[rev-vdW-DF2] dissociation of adsorbed RuF3 into adsorbed RuF2 and F on the Al/Ru-terminated RuAl(110) surface (remark: further bonds break past the saddle): Ru-F distance in the transition state (breaking bond) = 2.80 Å, magnitude of the transition state's imaginary frequency (rigid slab) = 201 cm-1, net Bader charge on the adsorbate in the transition state = -1.62 e, zero-point correction to the forward barrier = -0.05 eV